Calculated properties

## diamond-cubic carbon (space group Fd3̄m), migration of the Se_C–v_C pair, charge state 0
HSE06 hybrid DFT results
remark: r2SCAN's barrier changed by +0.40 eV from the smaller supercell to the larger, so it may not be converged in the cell's size; The program warned of excitonic_instability at the lowest form or on the highest hop, so an electronic state may not be the lowest; At the highest saddle the closed shell isn't the lowest electronic state
migration barrier in all three dimensions: 9.12 eV

## MgGe₀.₈₇₅Si₀.₁₂₅N₂ (space group Pna2₁), random solid solution
r2SCAN meta-GGA results
alloy formation energy relative to the end members: 2.7 meV atom⁻¹
Ω (regular solution model): 0.100 eV per shared site
crystallographic density Dx: 4.28 g cm⁻³
relative volume deviation from Vegard's law: 0.0 %

## tetragonal CaGa₂Se₄ (calcium selenogallate) (space group I422), gallium on the selenium site (Ga_Se)
HSE06 hybrid DFT results
remark: further charges may be stable
(+1/+3) thermodynamic transition level above the valence band edge: 0.81 eV
(+1/+3) thermodynamic transition level below the conduction band edge: 1.82 eV
(0/+1) thermodynamic transition level above the valence band edge: 1.81 eV
(0/+1) thermodynamic transition level below the conduction band edge: 0.82 eV
(-1/0) thermodynamic transition level above the valence band edge: 1.84 eV
(-1/0) thermodynamic transition level below the conduction band edge: 0.79 eV

## Cu2ScInO4 (space group P-3m1), interstitial H
r2SCAN with HSE06 band edges results
(0/+1) thermodynamic transition level above the valence band edge: 1.14 eV
(0/+1) thermodynamic transition level below the conduction band edge: 0.97 eV

## rutile germanium(IV) oxide, fluorine–antimony complex (F_O–Sb_Ge)
PBE0 results
(0/+2) thermodynamic transition level above the valence band edge: 3.72 eV

## trigonal Mg₂N₂Sr (space group P3̄m1), oxygen substituting for nitrogen (O_N)
HSE06 hybrid DFT results
(0/+1) thermodynamic transition level above the valence band edge: 2.90 eV
(0/+1) thermodynamic transition level below the conduction band edge: 0.01 eV

## orthorhombic BaMgO₂ (space group Cmcm), barium on the magnesium site (Ba_Mg)
HSE06 hybrid DFT results
(0/+1) thermodynamic transition level above the valence band edge: 0.83 eV
(0/+1) thermodynamic transition level below the conduction band edge: 3.85 eV

## LaAgO2 (space group P63/mmc), (11-20) surface, ending in LaAgO2 over LaAgO2, from the bulk band edges
HSE06 hybrid DFT results
ionization potential (IP): 5.23 eV

## tetragonal AgIr₄Sc₅ (space group P4/mmm), (100) slab, outermost layer Ir₄Ag, subsurface 5 Sc and, on the other side, outermost layer 5 Sc, subsurface Ir₄Ag
r2SCAN meta-GGA results
avg. surface energy γs: 2.32 J/m^2
mean surface stress (fxx + fyy)/2 (tension positive): 1.1 N/m

## orthorhombic Sn₂O(CN₂) (tin(II) oxide carbodiimide) (space group Pccn), oxygen vacancy defect (v_O)
HSE06 hybrid DFT results
remark: further charges may be stable
(+1/+2) thermodynamic transition level above the valence band edge: 0.48 eV
(+1/+2) thermodynamic transition level below the conduction band edge: 1.51 eV
(0/+1) thermodynamic transition level above the valence band edge: 0.61 eV
(0/+1) thermodynamic transition level below the conduction band edge: 1.39 eV

## rhombohedral O₁₂Sc₆W (space group R3̄), tungsten vacancy defect (v_W)
r2SCAN with HSE06 band edges results
number of singly occupied orbitals in the +4 charge state: 0.00
number of singly occupied orbitals in the +3 charge state: 1
number of singly occupied orbitals in the +2 charge state: 0.00
number of singly occupied orbitals in the -1 charge state: 1
number of singly occupied orbitals in the -2 charge state: 0.00
number of singly occupied orbitals in the -6 charge state: 0.00

## tetragonal PPt₅Sn (space group P4/mmm), (001) slab, outermost layer half a layer of P, subsurface 2 Pt
r2SCAN meta-GGA results
outward relaxation of surface P atoms relative to the slab center: -0.31 Å